First-principles data

- Fr3OAt in P63/mmc: r2SCAN+rVV10 formation enthalpy -1.4 eV atom⁻¹
- HoCo3Cu2 in P6/mmm: DFT-r2SCAN formation enthalpy -0.1 eV atom⁻¹
- K2S3 (potassium trisulfide) in Cmc2_1: r2SCAN+rVV10 formation enthalpy -1.0 eV atom⁻¹ [measured: formation enthalpy -474 kJ/mol (orthorhombic)]
- Fr2NaAmBr6 in Fm-3m: r2SCAN+rVV10 formation enthalpy -1.9 eV atom⁻¹
- C10H10AgF6N4PS in P21212: r2SCAN+rVV10 formation enthalpy -0.6 eV atom⁻¹
- Zr2Ba2O5 in Imma: DFT-r2SCAN formation enthalpy -3.2 eV atom⁻¹
- Cr2ScS4 in Imma: DFT-r2SCAN formation enthalpy -1.4 eV atom⁻¹
- Y2RhGe2 in C2/m: DFT-r2SCAN formation enthalpy -1.0 eV atom⁻¹
- MnO2 (manganese dioxide) in R-3m: r2SCAN+U+rVV10 formation enthalpy -1.8 eV atom⁻¹ [measured: MnO2 (Braunstein): formation enthalpy -520 kJ/mol (298 K)]
- C14H18O3 in P2_1: r2SCAN+rVV10 formation enthalpy -0.2 eV atom⁻¹
- AlHf2N in R-3m: DFT-r2SCAN formation enthalpy -1.1 eV atom⁻¹
- UNaI6 in C2: r2SCAN+U formation enthalpy -1.0 eV atom⁻¹
- YTmH2Br4 in P-6m2: r2SCAN+rVV10 formation enthalpy -1.7 eV atom⁻¹
- C18H16Ge in C2/c: r2SCAN+rVV10 formation enthalpy 0.1 eV atom⁻¹
- NaBaUN3 in C2/c: DFT-r2SCAN formation enthalpy -1.1 eV atom⁻¹
- Cs2PSe5 in P-1: r2SCAN+rVV10 formation enthalpy -0.8 eV atom⁻¹